phosphosilicate glass (PSG) with P:Si = 1:8 (Si32P4O74 model), reaction P=O + HF → P(F)-OH of one molecule with one P=O bond, lowest-lying among such bonds considered by r2SCAN+rVV10 (remark: barely checked against measurements; the glass is a bond-switching model; probably about 0.2 eV too low, to judge by coupled cluster on molecules) -> transition-state energy relative to the gas-phase molecule and pristine glass -0.05 eV
clean TiSi2(001) with the C54 structure, reaction Hf(NMe2)4 → C8H23HfN4* + H* (by C-H scission; Hf(NMe2)4 = tetrakis(dimethylamido)hafnium) at a full inhibitor layer of aniline (bound by aniline → C6H6N* + H*; 4.5 per nm²), less one molecule per cell,, 1.57 nm² supercell by rev-vdW-DF2//r2SCAN+rVV10 (remark: not checked against measurements; other bonds change too; the inhibitors move aside, over an unknown barrier; the slab has a lower form) -> ΔETS (vs. separated reactants) 1.24 eV, reaction barrier from the adsorbed state 2.03 eV, increase in TS energy caused by the inhibitor, relative to the uninhibited surface, each at its best site 3.49 eV, reaction energy to the adsorbed products, relative to the separated reactants 0.66 eV
amorphous carbon-doped silicon oxide (SiCOH) with a methyl/Si molar ratio of one third (represented by Si30C10O55H30), reaction Si-CH3 + HF → Si-F + CH4 of one molecule with one Si-CH3 bond, mean of representative bonds, n = 3 by r2SCAN+rVV10 (remark: barely checked against measurements; the glass is a bond-switching model; probably about 0.2 eV too low, to judge by coupled cluster on molecules) -> transition-state energy relative to the gas-phase molecule and pristine glass 1.38 eV, activation barrier ΔE‡ referenced to the molecule's most stable precursor state at the bond 1.86 eV
amorphous SiO2 surface bearing 4.1 OH groups per nm², reaction O-[C3H9Si]* + ZrCl4 → O-ZrCl3* + [C3H9Si]Cl at a full inhibitor layer of (dimethylamino)trimethylsilane (bound by SiMe3(NMe2) + H* → SiC3H9* + C2H7N; 2.8 per nm²), less one molecule per cell,, 1.45 nm² supercell by r2SCAN+rVV10 (remark: not checked against measurements; one patch of a glass that a learned potential made; the slab has a lower form) -> ΔETS (vs. separated reactants) 0.73 eV, reaction barrier from the adsorbed state 1.66 eV, reaction energy to the adsorbed products, relative to the separated reactants -0.73 eV, reaction energy from the separated reactants to the separated products -0.23 eV
bare Cu(111), reaction Hf(NMe2)4 → Hf(NMe2)3* + NMe2* (Hf(NMe2)4 = tetrakis(dimethylamido)hafnium) at a full inhibitor layer of 1-hexyne (bound by BuCCH → C6H9* + ½ H2; 6.1 per nm²), less one molecule per cell,, 1.48 nm² cell by rev-vdW-DF2//r2SCAN+rVV10 (remark: not checked against measurements; a surface atom is drawn up, over an unknown barrier; from a constrained structure, not a true saddle; its electronic state is in doubt; the inhibitors move aside, over an unknown barrier) -> ΔETS (vs. separated reactants) 3.50 eV, reaction barrier from the adsorbed state 4.20 eV
bare W(110), reaction [C2H3O2]* + MoOCl4 → Cl* + [C2H3O2]MoOCl3* at a full inhibitor layer of acetic acid (bound by AcOH → C2H3O2* + ½ H2; 7.4 per nm²), 1.48 nm² cell by optB88-vdW//r2SCAN+rVV10 (remark: not checked against measurements; from a constrained structure, not a true saddle; its electronic state is in doubt) -> ΔETS (vs. separated reactants) 2.27 eV
pristine Pt(111), reaction HfCl4 → HfCl3* + Cl* at a full inhibitor layer of acetic acid (bound by AcOH → C2H3O2* + ½ H2; 7.2 per nm²), less one molecule per cell,, 1.67 nm² supercell by rev-vdW-DF2//r2SCAN+rVV10 (remark: not checked against measurements; an inhibitor lifts off the surface, over an unknown barrier; includes a rearrangement of the surface; the inhibitors move aside, over an unknown barrier) -> ΔETS (vs. separated reactants) -0.79 eV, reaction barrier from the adsorbed state -0.04 eV, increase in TS energy caused by the inhibitor, relative to the uninhibited surface, each at its best site 0.41 eV
a-Si3N4 with 4.3 NH2/nm² and 4.3 NH/nm², reaction N-H* + Ru(tmm)(CO)3 → N-Ru(CO)3(tmm·H)* (Ru(tmm)(CO)3 = tricarbonyl(trimethylenemethane)ruthenium) at a full inhibitor layer of butanal (bound by butanal → C4H8O*; 0.9 per nm²), 1.16 nm² supercell by rev-vdW-DF2//r2SCAN+rVV10 (remark: not checked against measurements; from a constrained structure, not a true saddle; its edge-sharing tetrahedra may be unusually reactive; one patch of a glass that a learned potential made; the slab has a lower form; the true top may be higher) -> ΔETS (vs. separated reactants) 0.33 eV, reaction barrier from the adsorbed state 0.96 eV, increase in TS energy caused by the inhibitor, relative to the uninhibited surface, each at its best site -0.06 eV